First-principles data

Crystal  Case  Functional  Remark  Shortest edge of the pseudocubic cell [Å]  Middle edge of the pseudocubic cell [Å]  Longest edge of the pseudocubic cell [Å]
antipolar o-Hf0.5Zr0.5O2 (Pbca) with 6.25% Ga cation substitution compensated by 1.56% vacancies on the O sublattice  clamped to the polar phase's (001) plane at +3% biaxial strain, in its own lowest orientation, one quasi-random Hf15Zr15Ga2O63 cell  r²SCAN+rVV10  not checked against measurements  4.883  5.178  5.401
monoclinic P21/c ZrO2 with 6.25% cation-site Gd doping and 1.56% of O sites vacant for charge compensation  clamped to the polar phase's (111) plane at +3% biaxial strain, in its own lowest orientation, one quasi-random Zr30Gd2O63 cell  r²SCAN  not checked against measurements  5.053  5.206  5.381
6.25 cat.% La + 6.25 cat.% Sc co-doped tetragonal Hf0.5Zr0.5O2 (P42/nmc) with compensating O vacancies on 3.12% of O sites  stress-free, one quasi-random Hf14Zr14La2Sc2O62 cell  LDA  not checked against measurements  5.067  5.068  5.091
antipolar o-HfO2 (Pbca) with 6.25% Al cation substitution compensated by 1.56% vacancies on the O sublattice  clamped to the polar phase's (111) plane at -3% biaxial strain, in its own lowest orientation, one quasi-random Hf30Al2O63 cell  r²SCAN+rVV10  not checked against measurements  4.921  4.975  5.139
vacancy-compensated antipolar Pbca-HfO2 (6.25 cation% La, 6.25 cation% Sc, 3.12% of O sites vacant)  stress-free, one quasi-random Hf28La2Sc2O62 cell  r²SCAN+rVV10  not checked against measurements  5.008  5.100  5.243
Sc/Nb co-doped orthorhombic Pbcn ZrO2 with 12.5% Sc and 12.5% Nb on the cation sites  stress-free, one quasi-random Zr24Sc4Nb4O64 cell  r²SCAN+rVV10  not checked against measurements  4.959  5.179  5.657
HfO2 with the monoclinic P21/c structure and 9.38% cationic substitution by Ti  stress-free, one quasi-random Hf29Ti3O64 cell  HSE06  not checked against measurements  5.099  5.146  5.292
antipolar o-Hf0.5Zr0.5O2 (Pbca) with 6.25% Gd cation substitution compensated by 1.56% vacancies on the O sublattice  stress-free, one quasi-random Hf15Zr15Gd2O63 cell  r²SCAN  not checked against measurements  5.046  5.112  5.268
tetragonal (P42/nmc) HfO2 with In on 3.12% of the cation sites and Ta on 3.12% of the cation sites  stress-free, one quasi-random Hf30InTaO64 cell  LDA  not checked against measurements  5.004  5.005  5.113
ZrO2 in the tetragonal P42/nmc structure with Mg replacing 3.12% of the cations, charge-balanced by vacancies on 1.56% of the O sites  stress-free, one quasi-random Zr31MgO63 cell  r²SCAN  not checked against measurements  5.092  5.092  5.209
antipolar o-ZrO2 (Pbca) with 3.12% Ba cation substitution compensated by 1.56% vacancies on the O sublattice  clamped to the polar phase's (001) plane at +2% biaxial strain, in its own lowest orientation, one quasi-random Zr31BaO63 cell  r²SCAN  not checked against measurements  4.982  5.176  5.414
P21/c-phase ZrO2 doped with lanthanum (6.25% of cations), with oxygen vacancies on 1.56% of oxygen sites for charge compensation and on another 3.12% without compensation  stress-free, one quasi-random Zr30La2O61 cell  LDA  not checked against measurements  5.090  5.214  5.229
P21/c-phase HfO2 with 6.25% of cation sites La, 6.25% of cation sites Gd and 3.12% of O sites vacant to compensate charge  stress-free, one quasi-random Hf28La2Gd2O62 cell  PBEsol  not checked against measurements  5.144  5.222  5.304
HfO2 in the tetragonal P42/nmc structure with Nd replacing 6.25% of the cations, charge-balanced by vacancies on 1.56% of the O sites  clamped to the polar phase's (001) plane at -2% biaxial strain, in its own lowest orientation, one quasi-random Hf30Nd2O63 cell  PBEsol  not checked against measurements; the tetragonal cell is distorted, and is tetragonal only on average  4.940  5.149  5.153
tetragonal polymorph of ZrO2 (P42/nmc) with cerium replacing 6.25% of the host cations  clamped to the polar phase's (111) plane at +1% biaxial strain, in its own lowest orientation, one quasi-random Zr30Ce2O64 cell  LDA  not checked against measurements  5.070  5.075  5.166
Hf0.5Zr0.5O2 with the tetragonal P42/nmc structure  clamped to the polar phase's (101) plane at -3% biaxial strain, in its own lowest orientation, one quasi-random Hf16Zr16O64 cell  r²SCAN  not checked against measurements; the atoms moved further after the cell was relaxed, which leaves some stress  4.899  5.122  5.257
monoclinic P21/c HfO2 with 12.5% cation-site Eu doping and 3.12% of O sites vacant for charge compensation  stress-free, one quasi-random Hf28Eu4O62 cell  HSE06  not checked against measurements  5.183  5.214  5.339
antipolar orthorhombic (Pbca) Hf0.5Zr0.5O2 with Ti on 37.5% of the cation sites  stress-free, one quasi-random Ti12Hf10Zr10O64 cell  LDA  not checked against measurements  4.842  4.914  5.090
Hf0.5Zr0.5O2 with the monoclinic P21/c structure and 12.5% cationic substitution by Ti  clamped to the polar phase's (111) plane at 0% biaxial strain, in its own lowest orientation, one quasi-random Hf14Zr14Ti4O64 cell  r²SCAN  not checked against measurements; the monoclinic phase is strongly distorted  5.054  5.153  5.398
antipolar o-Hf0.5Zr0.5O2 (Pbca) with 3.12% Ca cation substitution compensated by 1.56% vacancies on the O sublattice  clamped to the polar phase's (111) plane at +2% biaxial strain, in its own lowest orientation, one quasi-random Zr16Hf15CaO63 cell  PBEsol  not checked against measurements  5.070  5.114  5.288
monoclinic P21/c ZrO2 with 6.25% cation-site Y doping and 1.56% of O sites vacant for charge compensation  clamped to the polar phase's (001) plane at +2% biaxial strain, in its own lowest orientation, one quasi-random Zr30Y2O63 cell  LDA  not checked against measurements  5.132  5.135  5.325
monoclinic (P21/c) ZrO2 with Y on 12.5% of the cation sites and Ta on 12.5% of the cation sites  stress-free, one quasi-random Zr24Y4Ta4O64 cell  r²SCAN  not checked against measurements  5.161  5.239  5.335
ZrO2 in the monoclinic P21/c phase  clamped to the polar phase's (101) plane at +3% biaxial strain, in its own lowest orientation  r²SCAN+rVV10  not checked against measurements  5.034  5.149  5.213
antipolar o-HfO2 (Pbca) with 12.5% Gd cation substitution compensated by 3.12% vacancies on the O sublattice  stress-free, one quasi-random Hf28Gd4O62 cell  r²SCAN  not checked against measurements  5.065  5.133  5.265
monoclinic (P21/c) Hf0.5Zr0.5O2 with uncompensated vacancies on 1.56% of the O sites  clamped to the polar phase's (111) plane at -2% biaxial strain, in its own lowest orientation, one quasi-random Hf16Zr16O63 cell  LDA  not checked against measurements; the monoclinic phase is strongly distorted  4.995  5.114  5.285
Hf0.5Zr0.5O2 with the monoclinic P21/c structure and 6.25% cationic substitution by Ti  stress-free, one quasi-random Hf15Zr15Ti2O64 cell  PBEsol  not checked against measurements  5.093  5.176  5.272
non-polar orthorhombic (Pbcn) HfO2 with Ti on 37.5% of the cation sites  stress-free, one quasi-random Hf20Ti12O64 cell  r²SCAN  not checked against measurements  4.782  5.092  5.661
tetragonal (P42/nmc) Hf0.5Zr0.5O2 with La on 6.25% of the cation sites, Ce on 3.12% of the cation sites and compensating vacancies on 1.56% of the O sites  stress-free, one quasi-random Zr15Hf14La2CeO63 cell  PBEsol  not checked against measurements  5.108  5.120  5.176
tetragonal (P42/nmc) Hf0.5Zr0.5O2 co-doped with 6.25 at.% Sc and 6.25 at.% Ta (cation basis)  stress-free, one quasi-random Hf14Zr14Sc2Ta2O64 cell  r²SCAN+rVV10  not checked against measurements  5.056  5.060  5.187
P21/c-phase ZrO2 with 6.25% of cation sites Gd, 3.12% of cation sites Si and 1.56% of O sites vacant to compensate charge  stress-free, one quasi-random Zr29Gd2SiO63 cell  r²SCAN  not checked against measurements  5.183  5.211  5.379
antipolar orthorhombic (Pbca) HfO2 with uncompensated vacancies on 1.56% of the O sites  clamped to the polar phase's (001) plane at +2% biaxial strain, in its own lowest orientation, Hf32O63 cell  PBEsol  not checked against measurements  4.910  5.117  5.331
tetragonal polymorph of HfO2 (P42/nmc) with silicon replacing 6.25% of the host cations  clamped to the polar phase's (001) plane at -1% biaxial strain, in its own lowest orientation, one quasi-random Hf30Si2O64 cell  r²SCAN  not checked against measurements; the tetragonal cell is distorted, and is tetragonal only on average  4.947  5.080  5.245